DFT results

| Compound | Space group | Case | Method | Remark | Highest zone-center phonon [cm⁻¹] |
|---|---|---|---|---|---|
| KNaRbIrH6 | No. 216 | - | HSE06 hybrid DFT | without LO-TO splitting | 2197 |
| AcZn2VN4 | No. 121 | -1% uniaxial strain parallel to [001] | r2SCAN meta-GGA | without LO-TO splitting | 790 |
| Hf3SiO8 | I-42m | - | HSE06 hybrid DFT | without LO-TO splitting | 859 |
| TlGaF6 | No. 148 | - | HSE06 hybrid DFT | without LO-TO splitting | 612 |
| Mg2ZnO3 | Immm | at 2 GPa | DFT (PBEsol) | without LO-TO splitting | 496 |
| BaLaAuS2Se | Cmcm | - | PET-MAD-S 1.6 (machine-learned potential) | without LO-TO splitting | 254 |
| Ti2CuAl | No. 47 | - | BEEF-vdW | without LO-TO splitting | 336 |
| CClF3 | No. 36 | P = 2 GPa | HSE06+D3 | without LO-TO splitting | 1210 |
| Ti2NiPd | No. 99 | - | PET-OMat-S (machine-learned potential) | without LO-TO splitting | 252 |
| Sr2Rh3Zn | No. 166 | - | DFT (PBEsol) | without LO-TO splitting | 220 |
| GaBNP | No. 156 | P = 4 GPa | r2SCAN meta-GGA | without LO-TO splitting | 891 |
| Sc2RuNi | P4/mmm | at 20 GPa | HSE06 hybrid DFT | without LO-TO splitting | 375 |
| MoPt2Cu | P4/mmm | - | EAM (force field) | without LO-TO splitting | 209 |
| Li4CuNI2 | No. 71 | - | r2SCAN meta-GGA | without LO-TO splitting | 611 |
| FeRh2In | No. 123 | -3% uniaxial strain parallel to [100] | DFT (PBEsol) | without LO-TO splitting | 230 |
| MgHfIrRh | No. 216 | - | DFT-LDA | without LO-TO splitting | 312 |
| Sr3PtO4 | No. 139 | at the lattice parameters of Ba3PtO4 | SOGGA11 | without LO-TO splitting | 568 |
| BaTl2S2Se2 | No. 66 | - | MACE-MPA-0 (machine-learned potential) | without LO-TO splitting | 274 |
| PdGa | Pm-3m | - | HSE06 hybrid DFT | without LO-TO splitting | 148 |
| Pd5AgSi | No. 123 | - | DFT (PBEsol) | without LO-TO splitting | 358 |
| WPt2 | No. 71 | - | EAM (force field) | without LO-TO splitting | 135 |
| CuPS3 | P42/mnm | at 8 GPa | r2SCAN+D4 | without LO-TO splitting | 602 |
| HfPdNiAl | No. 186 | - | DFT (PBEsol) | without LO-TO splitting | 342 |
| ZrGaSi2 | I4/mmm | - | HSE06 hybrid DFT | without LO-TO splitting | 296 |